Simulation summary

Hf₂Si₂O₅N₂ with an amorphous structure, reaction Si-N + HCl → Si-Cl + H-N of one molecule with one Si-N bond, lowest among the bonds of this kind examined | PBE0-D3(BJ) on r2SCAN+rVV10 geometries (remark: the same calculation in r2SCAN+rVV10 missed its lab check on reaction energies; a learned potential made the glass; the search is unsure in glasses with a metal) | ΔE_rxn (vs. free molecule + empty glass, negative = favourable) -1.29 eV
surface reaction AlH(CH₃)₂* → AlH(CH₃)* + CH₃* on η2 CuAl(001) (Al/Cu termination, b < c < a setting) | r2SCAN+rVV10//rev-vdW-DF2 (remark: this method puts whole depositions too far uphill) | reaction energy with each species adsorbed separately -0.08 eV
the reaction CNH* → NH* + C* on Al-terminated NiAl(100) | rev-vdW-DF2 (remark: not checked against measurements) | reaction energy with each species adsorbed separately -0.77 eV
HCOOH* → HCOO* + H* on Rh(211) already carrying 2.8 × 10¹⁴ CH₂CHCH₂/cm², lateral cell area: 1.07 nm² | RPBE//rev-vdW-DF2 (remark: not checked against measurements) | reaction energy with each species adsorbed separately -0.58 eV